Calculated properties

Q: What does HSE06 give for Zr substituting for Ti (Zr_Ti) (next to 6 N) in TiMoCN (P-3m1) (1 in 8)?
A: The density of states within about 0.4 eV of the Fermi level is 0.353 states/eV per atom.

Q: What does optPBE-vdW give for Sb substituting for Se in SnGeSeTe (Cm) (1 in 9) (remark: doubtful: it includes the strain energy of another functional's geometry)?
A: The substitution energy is 1.11 eV.

Task: estimate the r2SCAN-L result for a neutral Ru monovacancy (V_Ru) (14-fold site) in Ta4WRu3 (I4/mmm) (32-atom cell).
Answer: density of states within about 0.4 eV of the Fermi level 0.751 states/eV per atom

Task: estimate the r²SCAN result for Sn4Ge3Si5 (Pm).
Answer: lattice constant b 4.132 Å and lattice constant c 10.19 Å

Task: estimate the r²SCAN result for neutral He in an interstitial position (He_i) in PdNiGe (P4/nmm) (24-atom cell).
Answer: largest shift of a host atom 0.250 Å

Q: What does r²SCAN give for a neutral O monovacancy (V_O) (next to 1 Fe) in LiFePb2O6 (R3) (40-atom cell, from the pure elements)?
A: The formation energy is 1.10 eV.

Task: estimate the HSE06 result for the (0001) surface plane of nickel stannate (R-3) (9.2 Å film).
Answer: ionization potential 6.66 eV

Q: What does vdW-DF give for Y6Au4AlGa (I4/mmm)?
A: The computed band gap is 0.00 eV.

Task: estimate the HISS result for the (1 1 0) surface plane of Ti3Nb2Ru5 (P2/m) (11.2 Å film).
Answer: computed band gap 0.00 eV

Q: What does r²SCAN give for Cr2ZrS4 (C2/m) (remark: doubtful: it includes the strain energy of another functional's geometry)?
A: The formation energy is -1.23 eV per atom.

Q: What does r²SCAN give for the (110) surface of SrYO (C2/m) (7.8 Å film)?
A: The density of states within about 0.2 eV of the Fermi level is 0.771 states/eV per atom.

Task: estimate the PET-OMat-S (machine-learned potential) result for Ca substituting for Rb (Ca_Rb) in Rb2PdAgF6 (I4/mmm) (1 in 6).
Answer: substitution energy -1.71 eV

Q: What does HSE03 give for the (11-20) surface plane of KScSeTe (R3m) (8.2 Å film)?
A: The ionization potential is 4.84 eV.

Task: estimate the PBEsol+SOC result for the (1 1 0) surface plane of Co2Pt (I4/mmm) (3.7 Å film).
Answer: work function 5.15 eV

Task: estimate the r2SCAN+D4 result for a neutral Si monovacancy (V_Si) (site 3 of 3) in a sheet of silicon arsenide (36-atom cell, As-rich).
Answer: formation energy 2.15 eV

Task: estimate the r²SCAN result for Si substituting for Al (Si_Al) in CoAlF6 (R-3) (1 in 4).
Answer: lattice constant a 4.894 Å, lattice constant c 12.93 Å, mean distance from the doped site to its 6 nearest neighbours 1.694 Å and change in volume per atom -0.945 %